Simulation summary

hydronium nitrate (R3); the Bethe-Salpeter equation for an X-ray absorption spectrum (on r2SCAN's bands); BSE absorption cross-section at the first N K-edge peak 7.352 Mb